Computed values

Compound	Space group	Method	Remark	Bulk over shear modulus	Longitudinal sound speed [km/s]	Transverse sound speed [km/s]	Mean sound speed [km/s]	Debye temperature [K]	Minimum lattice thermal conductivity [W/(m K)]
Na<sub>3</sub>OsH<sub>7</sub>	#136	r²SCAN	-	1.64	3.92	2.27	2.52	340	0.97
LaCrWO<sub>6</sub>	#163	r²SCAN+U	-	2.70	5.81	2.89	3.25	408	1.2
NaMgBi	#129	r²SCAN+rVV10	-	1.70	3.13	1.80	2.00	195	0.40
SrNiZn	#187	r²SCAN	metallic, and in good metals electrons carry most of the heat	2.33	4.00	2.09	2.34	247	0.57
Y<sub>2</sub>Mn<sub>12</sub>P<sub>7</sub>	#174	r²SCAN	metallic, and in good metals electrons carry most of the heat	1.14	5.70	3.62	3.98	490	1.2
Sr2PtAgIn4	Amm2	r²SCAN	metallic, and in good metals electrons carry most of the heat	1.98	3.32	1.82	2.03	206	0.45
BaCoNiP<sub>2</sub>	#119	r²SCAN	metallic, and in good metals electrons carry most of the heat	1.68	5.07	2.92	3.25	368	0.88
CdFe<sub>2</sub>Br<sub>8</sub>	#12	r²SCAN+U+rVV10	-	2.02	2.15	1.17	1.31	124	0.25
BaCaAg<sub>2</sub>As<sub>2</sub>	#164	r²SCAN+rVV10	-	1.66	4.14	2.39	2.66	273	0.59
MnB2S4O16	P21/c	r²SCAN+U	-	2.10	5.07	2.73	3.05	394	1.1
Ti<sub>4</sub>MoBi<sub>2</sub>	#140	r²SCAN	metallic, and in good metals electrons carry most of the heat	1.93	4.09	2.27	2.52	273	0.63
LaNbGa	P4/nmm	r²SCAN	metallic, and in good metals electrons carry most of the heat	2.33	3.35	1.75	1.96	200	0.45
MgZn<sub>4</sub>Al<sub>2</sub>	#139	r²SCAN	metallic, and in good metals electrons carry most of the heat	2.83	4.77	2.34	2.62	310	0.83
LaZn<sub>3</sub>P<sub>3</sub>	#176	r²SCAN	-	1.96	4.81	2.65	2.96	312	0.71
BaBiTaO<sub>6</sub>	#163	r²SCAN	-	2.48	4.29	2.20	2.46	287	0.74
orthorhombic LuGaO<sub>3</sub>	-	r²SCAN	-	2.17	6.07	3.24	3.62	490	1.4
Zr<sub>6</sub>NiRu<sub>5</sub>	#71	r²SCAN	metallic, and in good metals electrons carry most of the heat	2.37	5.62	2.92	3.27	377	0.96
cubic lead magnesium tungstate	-	r²SCAN	-	2.04	5.08	2.76	3.08	394	1.1
Tl<sub>2</sub>CdGeTe<sub>4</sub>	#121	r²SCAN+rVV10	-	2.03	2.50	1.36	1.52	143	0.29
BaNp(PO<sub>4</sub>)<sub>2</sub>	#15	r²SCAN	-	2.56	4.46	2.26	2.54	320	0.90
Y<sub>5</sub>Pt<sub>2</sub>O<sub>12</sub>	#12	r²SCAN	metallic, and in good metals electrons carry most of the heat	2.30	6.14	3.22	3.60	453	1.2
Sc<sub>2</sub>V<sub>3</sub>O<sub>8</sub>	#2	r²SCAN+U	-	2.46	8.18	4.20	4.70	631	1.9
CoSnF<sub>4</sub>	#2	r²SCAN+U	-	1.16	3.69	2.34	2.57	319	0.81
CsCuPuS<sub>3</sub>	#63	r²SCAN+rVV10	-	1.63	3.45	2.00	2.22	224	0.47